Q: What does DFT-PBEsol give for the (110) face of TiTaMoCo (space group F-43m) (8.7 Å film)?
A: The work function is 4.63 eV.

Q: What does DFT-HSE06 give for the (10-10) face of ScAuIn (space group P6_3/mmc) (12.4 Å film)?
A: The work function is 2.97 eV.

Task: estimate the DFT-HSE06 result for the (001) surface of B19 VPt (space group Pmma) (9.5 Å film).
Answer: work function 4.91 eV

Q: What does DFT-PBEsol give for the (100) face of V2MoB4 (space group Immm) (7.5 Å film)?
A: The work function is 4.74 eV.

Q: What does DFT-PBEsol give for the (110) face of Fe4Co3PtNi2 (space group P4mm) (8.0 Å film)?
A: The work function is 5.03 eV.

Q: What does mBEEF give for the (100) face of La2Pd4P3 (space group I-4m2) (8.3 Å film)?
A: The work function is 3.98 eV.

Task: estimate the DFT-r2SCAN result for the (100) surface of BaSrRu2O6 (space group I-42m) (11.1 Å film).
Answer: work function 4.28 eV

Q: What does DFT-PBEsol give for the (100) face of W2NiP3 (space group C2/m) (6.1 Å film)?
A: The work function is 4.64 eV.

Q: What does DFT (LDA) give for the (010) surface of PtAg3 (space group C2/m) (4.2 Å film)?
A: The work function is 4.67 eV.

Q: What does vdW-DF-C09 give for the (010) surface of Au2Ag7Ga2 (space group C2/m) (12.0 Å film)?
A: The work function is 4.31 eV.

Task: estimate the DFT-PBEsol result for a film, in (010) orientation, of TiCoNi2Al2 (about 12 Å thick (on the ordered crystal's own axes), with Cu for the outermost Al).
Answer: work function 4.71 eV

Q: What does rev-vdW-DF2 give for the (110) face of RuCuAl2 (space group Fm-3m) (4.2 Å film)?
A: The work function is 4.64 eV.

Task: estimate the DFT (LDA) result for the (110) face of CaNiIn4 (space group Cmcm) (8.5 Å film).
Answer: work function 3.85 eV

Q: What does r²SCAN+SOC give for the (10-10) face of MgYAl (space group P6_3/mmc) (4.4 Å film)?
A: The work function is 3.11 eV.

Q: What does DFT-PBEsol give for the (101) face of Rh3Ni4 (space group I4/mmm) (7.8 Å film)?
A: The work function is 4.72 eV.

Task: estimate the HSEsol result for the (100) face of SrCoSi (space group P4/nmm) (7.7 Å film).
Answer: work function 3.32 eV

Task: estimate the N12 result for the (100) face of Ba6PdAg5 (space group Cmmm) (8.4 Å film).
Answer: work function 2.08 eV

Task: estimate the DFT-r2SCAN result for the (110) face of YSc2Al (space group P4mm) (4.7 Å film).
Answer: work function 3.07 eV

Task: estimate the DFT-r2SCAN result for the (010) face of Hf2NiP (space group P2_1/m) (7.1 Å film).
Answer: work function 3.76 eV

Task: estimate the DFT-PBEsol result for the (100) surface of CeCoGe (space group P4/nmm) (6.1 Å film).
Answer: work function 2.83 eV

Q: What does DFT-PBEsol give for the (110) face of MgLa2Al (space group Fm-3m) (13.5 Å film)?
A: The work function is 3.33 eV.

Task: estimate the optB86b-vdW result for the (110) face of RuIr2NiAl4 (space group P4mm) (10.5 Å film).
Answer: work function 5.06 eV

Task: estimate the DFT-HSE06 result for a film, in (10-10) orientation, of Ca2RhZn3 (about 9 Å thick (on the ordered crystal's own axes), with Sr for the outermost Ca).
Answer: work function 2.30 eV

Task: estimate the DFT-HSE06 result for the (010) face of BaPdIn (space group C2/m) (4.7 Å film).
Answer: work function 2.97 eV